Calculations on PtAg (space group No. 123) (SL with (m, n) = (1, 1)) with PBEsol yield a ρλ along the c-axis of 14.86 10⁻¹⁶ Ω m².
Calculations on Au3YGe (space group No. 99) with r2SCAN yield a ρλ along the c-axis of 12.96 10⁻¹⁶ Ω m².